First-principles data

Task: estimate the HISS result for the P$_{\mathrm{O}}$ defect in monoclinic hafnium oxide in P2$_{1}$/c (oxygen site having 4 hafnium neighbours, mean distance 2.20 Å, excess of spin-up over spin-down worth 1 μB at charge +4 and 0 μB at charge +3) (remark: it has rearranged away from the named sites; one charge is never the lowest (negative U); an unsure charge correction; this method missed its lab check).
Answer: (+4/+3) CTL above the VBM 2.24 eV and (+4/+3) CTL below the CBM 4.34 eV

Q: What does r²SCAN give for the (C$_{\mathrm{O}}$ + N$_{\mathrm{O}}$) complex in m-zirconia (most favourable atomic arrangement for each defect charge) (remark: its two charges lie on unlike sites or axes; not checked against measurements)?
A: The (+2/+1) CTL above the VBM is 2.48 eV, the pressure coefficient of the (+2/+1) transition level relative to the valence band maximum is 6 meV/GPa and the shift per unit pressure of the (+2/+1) trap depth measured from the conduction band edge, E$_{C}$ − E$_{T}$ is -5 meV/GPa.

Q: What does DD-RSH-CAM give for the C$_{\mathrm{Zr}}$ defect in HZO (HfZrO$_{4}$) in P2$_{1}$ (atomically ordered alloy)?
A: The (0/-2) CTL above the VBM is 5.03 eV and the (0/-2) CTL below the CBM is 1.71 eV.

Task: estimate the r²SCAN result for the nitrogen-on-oxygen substitutional defect in InGaZnO$_{4}$ (amorphous, low density, 4.75 g/cm³) (parent site O, CN = 3: Ga (1.83 Å), Zn (2.00 Å), In (2.06 Å)) (remark: a learned potential made the glass; not checked against measurements, and a related check on crystals missed; one site in one model).
Answer: (+1/-1) CTL above the VBM 0.81 eV

Q: What does G0W0@r2SCAN + r2SCAN relaxation energies give for the Au$_{\mathrm{Zn}}$ defect in inverse spinel zinc orthostannate in P4$_{1}$22 (Wyckoff position 4c, coordinated by 4 O at an average distance of 1.99 Å) (remark: spin-orbit coupling matters here, and is left out; less sure for a partly filled d or f shell; the host's gap may be too narrow; not converged with the cell's size; not checked against measurements)?
A: The acceptor ionization energy (0/-1) is 2.35 eV.

Q: What does HSEsol give for the Be$_{\mathrm{Si}}$ defect in α-quartz silica (most favourable atomic arrangement for each defect charge) (remark: not checked against measurements)?
A: The (-1/-2) CTL above the VBM is 3.44 eV, the pressure coefficient of the (-1/-2) transition level relative to the valence band maximum is -48 meV/GPa and the shift per unit pressure of the (-1/-2) trap depth measured from the conduction band edge, E$_{C}$ − E$_{T}$ is 152 meV/GPa.

Task: estimate the HSE result for C on N's site next to Li on Al's site in wurtzite AlN in P63mc (in its lowest form at each charge) (remark: the pair may not be bound; not checked against measurements).
Answer: (-2/-3) CTL above the VBM 4.06 eV, pressure coefficient of the (-2/-3) transition level relative to the valence band maximum 13 meV/GPa and shift per unit pressure of the (-2/-3) trap depth measured from the conduction band edge, E$_{C}$ − E$_{T}$ 30 meV/GPa

Q: What does HSE give for the Pt$_{\mathrm{Y}}$ defect in cubic yttrium oxide (24d Wyckoff site with 6 oxygen neighbors, average site–O distance 2.28 Å) (remark: spin-orbit coupling matters here, and is left out; less sure for a partly filled d or f shell; the host's gap may be too narrow)?
A: The (+2/+1) CTL above the VBM is 0.98 eV, the (+2/+1) CTL below the CBM is 4.67 eV, the (-1/-3) CTL above the VBM is 3.88 eV and the (-1/-3) CTL below the CBM is 1.77 eV.